| crystal | space group | lab value | functional | result |
|---|---|---|---|---|
| C18H13Cl2NO3 | P-1 | - | r²SCAN+rVV10 | 2p orbital population per C atom (occupied states) 2.7; band center ε_2p − E_VBM of occupied C states -4.94 eV; 1s orbital population per H atom (occupied states) 0.7; band center ε_1s − E_VBM of occupied H states -5.41 eV; 2p orbital population per O atom (occupied states) 4.3; band center ε_2p − E_VBM of occupied O states -4.52 eV |
| Br₇La₂Rb | Cmmm | - | r²SCAN+rVV10 | electron effective mass for density of states calculations 36 m_0; effective density of states at the conduction band edge at 300 K 5.4e+21 cm⁻³; energy distance from the lowest conduction band to the next 0.00 eV; hole effective mass mp* 1.0 m_0; hole DOS effective mass 2.8 m_0; hole effective density of states (Nv) at 300 K 1.2e+20 cm⁻³ |
| NiZnZr | P-62m | - | r2SCAN | electric field gradient (EFG) Vzz at zirconium nuclei -2.83 ×10²¹ V/m²; EFG asymmetry parameter η at the Zr site 0.22; magnitude of the Zr quadrupole coupling constant 12.0 MHz; highest NQR transition frequency for Zr 3.58 MHz; electric field gradient (EFG) Vzz at zinc nuclei 0.89 ×10²¹ V/m²; EFG asymmetry parameter η at the Zn site 0.78 |
| Bi2Sn2O7 | Cc | Bi2Sn2O7 (phase not stated): optical gap = 2.75 eV (Tauc plot, hydrothermal powder, UV-vis diffuse reflectance) | r2SCAN | calculated band gap Eg 3.10 eV |
| Cu₂LaMg₄ | P4₂/mnm | - | r2SCAN | electric field gradient (EFG) Vzz at lanthanum nuclei -3.98 ×10²¹ V/m²; EFG asymmetry parameter η at the La site 0.79; magnitude of the La quadrupole coupling constant 19.8 MHz; highest NQR transition frequency for La 3.97 MHz; electric field gradient (EFG) Vzz at magnesium nuclei 0.87 ×10²¹ V/m²; EFG asymmetry parameter η at the Mg site 0.17 |
| Cr₂Se₃ | R-3m | - | HSE06 | calculated band gap Eg 0.48 eV |
| Br₂Yb | Pbcn | - | r²SCAN+rVV10 | bulk modulus 30 GPa |
| Ba₂NiPd | R3m | - | r²SCAN+rVV10 | ħω_p (intraband, unscreened) 2.26 eV; smallest principal Drude plasma energy ħω_p 2.12 eV; ħω of the lowest plasmon 7.87 eV; solar absorptance at zero transmittance 53 %; luminous transmittance T_lum for a 10 nm thin film 36 %; width of the hyperbolic region 0.00 eV |
| CuTe₄Zr₂ | Fd-3m | - | r²SCAN+rVV10 | calculated Eg (with SOC) 0.00 eV |
| MgNi2O4 | Cm | - | r²SCAN+U | orbital-resolved DOS at EF for Ni 3d (eV⁻¹ per Ni atom) 0.12; orbital-resolved DOS at EF for O 2p (eV⁻¹ per O atom) 0.11 |
| AuN₄Zr₆ | Cmcm | - | r2SCAN | resistivity–mean free path product along the worst axis 30.8 ×10⁻¹⁶ Ω m² |
| C₆H₁₅BrN₃NaO₃ | P31c | - | r²SCAN+rVV10 | single-crystal elastic constant C11 45.4 GPa; single-crystal elastic constant C12 16.6 GPa; single-crystal elastic constant C13 13.9 GPa; single-crystal elastic constant C33 33.4 GPa; single-crystal elastic constant C44 10.9 GPa; single-crystal elastic constant C15 -2.7 GPa |
| AgSO4 | I-4 | - | r2SCAN | electron effective mass in the ab plane 3.8 m_0 |
| HfS₈Sc₆ | Fm-3m | - | r2SCAN | real part of the dielectric function at 633 nm -3.6; imaginary part of the dielectric function at 633 nm 2.3 |
| Cl₇Cs₂KSr₂ | I4/mmm | - | r²SCAN+rVV10 | electron effective mass in the ab plane 0.45 m_0; electron effective mass along the c axis 0.49 m_0 |
| Br₅ClCs₂Pu | I4mm | - | r²SCAN+rVV10 | effective hole mass parallel to the ab plane 4.9 m_0; hole mass parallel to the c-axis 2.8 m_0 |
| HfNSc | P3m1 | - | r2SCAN | N(EF) with SOC 0.48 per eV per atom; cohesive energy Ec including the spin-orbit interaction 6.30 eV per atom |
| Bi₂GeS₄ | R-3m | - | r²SCAN+rVV10 | bulk modulus 40 GPa |
| AlFe₂Ir | F-43m | - | r2SCAN | formation enthalpy -0.42 eV per atom |
| Al₉Ca₃Ga₂ | Immm | - | r2SCAN | mean Bader charge on calcium atoms 1.31 e; mean Bader charge on gallium atoms -1.13 e; mean Bader charge on aluminum atoms -0.19 e |
| Ni8P | I4/mmm | - | r2SCAN | 3d orbital population per Ni atom (occupied states) 8.8; centroid of the occupied Ni 3d PDOS (EF = 0) -2.25 eV; 3p orbital population per P atom (occupied states) 3.8; centroid of the occupied P 3p PDOS (EF = 0) -6.04 eV |
| Br₈H₂KNp | P-1 | - | r²SCAN+rVV10 | electric field gradient (EFG) Vzz at potassium nuclei -1.15 ×10²¹ V/m²; EFG asymmetry parameter η at the K site 0.56; magnitude of the K quadrupole coupling constant 1.68 MHz; highest NQR transition frequency for K 0.883 MHz; electric field gradient (EFG) Vzz at hydrogen nuclei 1.66 ×10²¹ V/m²; EFG asymmetry parameter η at the H site 0.01 |
| CuTi2O5 | C2/c | - | r2SCAN | net spin moment 0.00 Bohr magnetons per atom |
| CaMgO₆Ti₂ | C2/c | - | r2SCAN | nearest-neighbour Ti–O distance 1.75 Å; nearest-neighbour Mg–O distance 2.10 Å; nearest-neighbour Ca–O distance 2.33 Å |
| Cu₅Pd₆Sn | Cmmm | - | r2SCAN | 5p orbital population per Sn atom (occupied states) 2.7; centroid of the occupied Sn 5p PDOS (EF = 0) -4.52 eV |
| GaH₂O₁₀P₃ | P2₁/c | - | r2SCAN | calculated lowest direct bandgap 6.13 eV |
| Au₆NiZn | P4/mmm | - | r2SCAN | bulk modulus 155 GPa |
| Br₆CeKLi | P-31c | - | r²SCAN+rVV10 | calculated lowest direct bandgap 1.51 eV |
| KPd(SO4)2 | C2/m | - | r2SCAN | nearest-neighbour S–O distance 1.45 Å; nearest-neighbour Pd–O distance 2.04 Å; nearest-neighbour K–O distance 2.80 Å |
| Pd₄Pt₄W | I4/mmm | - | r2SCAN | absorptive part ε2 of the interband dielectric function averaged from 800 to 2500 nm 60 |
| In₂RuY₃ | Cmmm | - | r2SCAN | mean Bader charge on yttrium atoms 1.50 e; mean Bader charge on ruthenium atoms -2.03 e; mean Bader charge on indium atoms -1.23 e |
| CaTi2Sb2O | P4/mmm | - | r2SCAN | 3d orbital population per Ti atom (occupied states) 2.7; centroid of the occupied Ti 3d PDOS (EF = 0) -2.53 eV; 5s orbital population per Sb atom (occupied states) 1.7; centroid of the occupied Sb 5s PDOS (EF = 0) -9.63 eV; 5p orbital population per Sb atom (occupied states) 4.2; centroid of the occupied Sb 5p PDOS (EF = 0) -2.78 eV |